DFT results

MN12-SX run on orthorhombic Cd2SiO4 (Pbam) finished: calculated direct band gap = 2.796 eV
DD-r2SCANH run on tetragonal GeSn2Zn3O6 (P4mm), external pressure of 3 GPa finished: calculated direct band gap = 2.921 eV
rSCAN run on CdGeO3 (R-3c) finished: calculated direct band gap = 1.751 eV
TM run on trigonal Al5ScB2N8 (P3m1) finished: calculated direct band gap = 2.122 eV
r2SCANh run on orthorhombic Y2SeO5 (Aem2) finished: calculated direct band gap = 4.383 eV
DD-PBE0 run on tetragonal CdSrNa2Sb2 (P-4m2) finished: calculated direct band gap = 0.877 eV
HSE06+D3 run on monoclinic C7H8N4S (P2_1), external pressure of 2 GPa finished: calculated direct band gap = 3.652 eV
PBEsol0 run on MgLa2SiO6 (R-3), -3.6% biaxial strain in the (0001) plane finished: calculated direct band gap = 5.779 eV